Formula & Space group & System & Method & Remark & Result \\
\hline
Sn2PbCdTe4 & Cmmm & - & GGA-PBEsol & - & average volume per atom 30.3 Å^3/atom \\
HfCo₂P₂ & P-3m1 & neutral Co vacancy defect, periodic cell with 30 atoms & r²SCAN & - & mean radial shift ⟨Δr⟩ of the defect's first neighbours (negative if inward) -0.036 angstrom; maximum host-atom displacement 0.118 angstrom \\
Ni2CuIn2 & - & (11-20) film, about 8 Å thick (on the ordered crystal's own axes), with Ag for the outermost In & GGA-PBEsol & - & work function Φ 4.49 eV \\
orthorhombic perovskite scandium aluminate & - & Ta atom occupying an Al lattice site, on 1 of 8 sublattice sites & WC & doubtful: it includes the strain energy of another functional's geometry & ΔE_sub 4.19 eV \\
InAl₂ & P-3m1 & - & DFT-LDA & - & E_form 0.15 eV atom⁻¹ \\
Pb₈S₃SeTe₄ & R-3m & neutral Pb vacancy defect (next to 3 S and 3 Te), periodic cell with 32 atoms & r²SCAN & - & theoretical max. energy gap near E_F 1.019 eV; theoretical electronic gap between occupied and empty levels 0.000 eV \\
CuHg₂GaS₄ & I-4 & - & r²SCAN & - & lattice parameter a 5.663 angstrom; unit-cell parameter c 10.97 angstrom \\
Ta₂Mn & I4/mmm & neutral Mn vacancy defect, Ta-rich limit, 27-atom supercell & PET-MAD-S 1.6 (machine-learned potential) & - & defect formation energy 1.78 eV \\